Calculated properties

r²SCAN+rVV10 gives Th2CBr3 in C2/m a net moment of 0.0 μB per atom.
r2SCAN meta-GGA gives Ga3LaCaO7 in P2_1 a net moment of 0.0 μB per atom.
r²SCAN+U gives Sr2MnMoO6 in P21/c a net moment of 0.0 μB per atom.
r2SCAN meta-GGA predicts that Pd21Sc2P6 in Fm-3m has a net moment of 0.0 μB per atom.